First-principles data

Formula, Symmetry, System, Functional, Remark, Result, experiment
GaIn2PAs2, "P3m1, trigonal", -, GGA-PBE, doubtful, C44 26.65 GPa; Poisson's ratio (Hill) 0.278; Vickers hardness (empirical model) 4.344 GPa; polycrystalline longitudinal sound velocity 4.327 km/s; transverse elastic wave velocity in the polycrystal 2.400 km/s; θD^el 266.6 K, -
W4Ge3Si5, Amm2, -, r²SCAN, -, lattice parameter a 3.253 Å; length of lattice vector b 6.512 Å; length of lattice vector c 15.89 Å, -
Au3AsS3, "R3c, rhombohedral", -, GGA-PBEsol, -, static dielectric constant ε0 13.6, -
α-quartz GeO2, P3221, "neutral Li interstitial, 27-atom cell", revPBE, -, calculated widest DOS gap near the Fermi level EF 3.311 eV; calculated E_LUMO − E_HOMO 0.000 eV, "undoped GeO2 (hexagonal, quartz type, P3121): band gap 6.6 eV"
molybdenum phosphide, "P3m1, trigonal", "P_{i}× defect, 36 atoms per supercell", AM05, -, DOS within ~0.4 eV of EF 0.423 states/eV per atom, -
BiNbLi2O6, "R3, rhombohedral", -, GGA-PBEsol, -, calculated widest DOS gap near the Fermi level EF 2.106 eV; calculated E_LUMO − E_HOMO 1.551 eV, -
rhombohedral chromium(III) chloride, -, "2D sheet, 1L nanosheet", r²SCAN, -, E_vac − E_CBM 4.89 eV, -
Ga2S2Se, "Cc, monoclinic", "(010) surface, 13.1 Å slab", HSE06@PBE, -, calculated VBM–CBM gap 2.44 eV, -
monoclinic ZrO2, P21/c, "(001) surface, 5.2 Å film", MACE-MPA-0 (machine-learned potential), -, specific surface energy 0.92 J/m^2, "ZrO2 (monoclinic, P21/c): mean surface energy 1.9 J/m² (surface enthalpy, derived from experimental data)"
rock salt calcium selenide, -, "(001) surface, 14.7 Å slab", GGA-PBEsol, -, average distance from each atom to its closest neighbor 2.904 Å; geometric slab thickness excluding atomic radii 11.83 Å; shortest interatomic distance 2.863 Å, -
ScTaO4, I-4m2, -, MACE-MPA-0 (machine-learned potential), -, C44 40.72 GPa; Poisson's ratio (Hill) 0.349, -
Mg2Cd4S3Se3, "P-3m1, trigonal", -, revTPSS, doubtful, DOS within ~0.4 eV of EF 0.055 states/eV per atom, -